Compound, Symmetry, Case, Method, Bader charge on Mn for defect charge state q = +2 [e], Bader charge on Mn for defect charge state q = +1 [e]
Al2SbAs, P-4m2, "Mn in an interstitial position (Mn_i), an ordered alloy", r2SCAN+rVV10, 0.86, 0.51